Simulation summary

Formula	System	Method	Remark	Contrib. of named motion to band [%]
low-cristobalite SiO2(101) (single-silanol coverage: 4.9 nm⁻²)	band of the torsion of OH bonded to Si (mixed with the bend of OH bonded to two Hf; one mode per cell) at the reacting site after the step Hf-O-H* + HfCl4 → Hf-O-HfCl3* + HCl (earlier: HfCl4 binds at O-H and loses Cl as HCl, then H2O replaces the grafted group's Cl with OH, releasing HCl (three times)), 1.6 nm² per periodic cell	r²SCAN+rVV10	the product may have lower forms; less sure, as it couples to atoms that were held	53